formula & space group & theory & m_e* [m₀] \\
\hline
C17H13NO4 & P21, monoclinic & r2SCAN+rVV10 & 7.70 \\
C15H11I2MnN3 & C2/c, monoclinic & r2SCAN+rVV10 & 13.00 \\
Cs4Pb3F10 & I4/mmm, tetragonal & DFT (r2SCAN) & 0.64 \\
NH4Y(C2O4)(SO4)·H2O & P21/c, monoclinic & r2SCAN+rVV10 & 3.80 \\
Sr2GaNbO6 & C2/m, monoclinic & DFT (r2SCAN) & 2.00 \\
Sr2MgSb2 & Cmc21 & r2SCAN+rVV10 & 0.32 \\
Pb2FeO2BrCl & Cm, monoclinic & r2SCAN+U+rVV10 & 0.43 \\
Sr2VMoO6 & Cmme, orthorhombic & r2SCAN+U & 0.62 \\
Ba2(CN2)Br2 & C2/m, monoclinic & r2SCAN+rVV10 & 0.55 \\
Be(NH3)4Cl2 & Pna21, orthorhombic & r2SCAN+rVV10 & 0.46 \\
Cs2CePu2Se6 & C2/m, monoclinic & r2SCAN+rVV10 & 9.90 \\
FeGeF4 & C2/c & r2SCAN+U+rVV10 & 0.99 \\
Y(OH)2F & P21/m, monoclinic & DFT (r2SCAN) & 0.69 \\
AgAsTeO6 & P-31c, trigonal & DFT (r2SCAN) & 0.36 \\
C15H9Br2NO3 & P-1, triclinic & r2SCAN+rVV10 & 9.20 \\
K2NiF4-type Ba2ZrO4 & - & DFT (r2SCAN) & 0.57 \\
Li2MnP2O7 & P21/c, monoclinic & r2SCAN+U & 0.54 \\
LaCu3Se3 & P-31m & DFT (r2SCAN) & 0.92 \\
RbK2AgF6 & P21/c, monoclinic & DFT (r2SCAN) & 15.00 \\
lacunar spinel AlV4S8 & F-43m, cubic & hybrid DFT (HSE06) & 0.67 \\
Rb2HfMoN4 & I-4, tetragonal & DFT (r2SCAN) & 0.76 \\
Na3La2(BO3)3 & Amm2 & DFT (r2SCAN) & 0.61 \\
C10H8F3NO & P-1, triclinic & r2SCAN+rVV10 & 3.60 \\
Rb2AsOF5 & I4mm, tetragonal & DFT (r2SCAN) & 0.83 \\
PdBr3 & C2/c & r2SCAN+rVV10 & 0.64 \\
MnGa2Se4 & P-42m & r2SCAN+rVV10 & 0.22 \\
CaSnTeO6 & P-31c & DFT (r2SCAN) & 0.44 \\
CaMnP2O7 & P-1, triclinic & r2SCAN+U & 0.53 \\
YPuO5 & C2/c & DFT (r2SCAN) & 3.30 \\
NiTiO3 & P1 & r2SCAN+U & 18.00 \\
Y3Mg2VS8 & R-3m, rhombohedral & DFT (r2SCAN) & 3.20 \\
YMnPaO6 & P312, trigonal & r2SCAN+U & 20.00 \\